Calculated properties

Formula; Symmetry; Theory; Result
ordered SrMg0.5Zn0.5; P4/mmm; r²SCAN; volume 32.9 Å³ per atom
ordered CdTe0.5S0.5; I-42d; HSE06; calculated energy band gap 1.64 eV
NaAg2GaF6; P21/c; r²SCAN; "valence-band hole effective mass at an angle of 9° to a 13 mₑ; mh at 9° to the (001) plane normal 32 mₑ; b-axis hole mass mh,b 49 mₑ"
Ca8Pd3Ag2; Cmmm; r²SCAN; "ωp 3.08 eV; root-mean-square Fermi velocity 4.90 ×10⁵ m/s; interconnect figure of merit ρλ 26.5 ×10⁻¹⁶ Ω m²; minimum plasma energy ħω_p 3.02 eV; max. plasma freq. 3.17 eV; ρλ product along the best axis 25.4 ×10⁻¹⁶ Ω m²"
TlAuCl2; R-3m; r²SCAN+rVV10; "EFG tensor eigenvalue Vzz for Tl -7.34 ×10²¹ V/m²; EFG asymmetry parameter η at the Tl site 0.00; EFG tensor eigenvalue Vzz for Cl 17.2 ×10²¹ V/m²; EFG asymmetry parameter η at the Cl site 0.00; abs(CQ) for Cl 33.9 MHz; position of the highest-frequency peak in the chlorine NQR spectrum 17.0 MHz"
C18H14Br4; P-1; r²SCAN+rVV10; "average partial charge on carbon by Bader partitioning -0.03 e; average partial charge on hydrogen by Bader partitioning 0.06 e; average partial charge on bromine by Bader partitioning -0.06 e"
Pb2PtNpO6; C2/m; r²SCAN shifted to the HSE06 gap; "n∞ 2.61; ε_inf 6.83; n(589 nm) 2.84; birefringence in the long-wavelength limit 0.080; birefringence Δn at 589 nm 0.141; direct absorption onset at α = 1 μm⁻¹ 2.48 eV"
perovskite CaOsO3; -; r²SCAN; "EFG tensor eigenvalue Vzz for Ca -1.91 ×10²¹ V/m²; EFG asymmetry parameter η at the Ca site 0.17; abs(CQ) for Ca 1.88 MHz; position of the highest-frequency peak in the calcium NQR spectrum 0.403 MHz"
Sc4Pt3Au; R-3m; r²SCAN; resistivity–mean free path product along the worst axis 11.7 ×10⁻¹⁶ Ω m²
BaCd(SeO3)2; Pnma; r²SCAN; r²SCAN bandgap excluding SOC 3.71 eV
BaSr2In2; P4/mbm; r²SCAN; "5p-projected electron count per Ba site in the occupied bands 6.0; EF-referenced center of mass of the occupied Ba 5p partial DOS -14.34 eV; 5s-projected electron count per In site in the occupied bands 1.6; EF-referenced center of mass of the occupied In 5s partial DOS -5.10 eV; 5p-projected electron count per In site in the occupied bands 3.0; EF-referenced center of mass of the occupied In 5p partial DOS -1.08 eV"
CeVO4Cl; C2/m; r²SCAN; r²SCAN bandgap excluding SOC 1.37 eV
CaPd2As; Pnma; r²SCAN; "first-neighbor distance r(Pd–As) 2.51 Å; first-neighbor distance r(Ca–As) 2.99 Å"
Hf2RhGa2; P4/mbm; r²SCAN; mean imaginary dielectric constant ε₂ due to interband transitions at wavelengths of 800 to 2500 nm 27
Ti2Mo4Si5; Ibam; r²SCAN; "shortest Si–Si bond length 2.42 Å; first-neighbor distance r(Mo–Si) 2.43 Å; shortest Mo–Mo bond length 2.52 Å; first-neighbor distance r(Ti–Si) 2.67 Å"
Mg3Zr2; R-3m; r²SCAN; "reflectance at 450 nm 65 %; reflectance at 550 nm 72 %; reflectance at 633 nm 74 %; reflectance at 650 nm 74 %"